Task: estimate the optB88-vdW result for covellite copper(II) sulphide (remark: the same as without the splitting, since it is a metal in optB88-vdW).
Answer: highest Γ phonon frequency (with NAC) 418 cm-1